rev-vdW-DF2//r2SCAN+rVV10 run on Mo(CO)6 adsorbed on α-cristobalite SiO2(101) with 4.9 Si-CH3 per nm², coverage 0.61 per nm², intact (remark: not checked against measurements) finished: adsorption energy (negative if bound) = -0.28 eV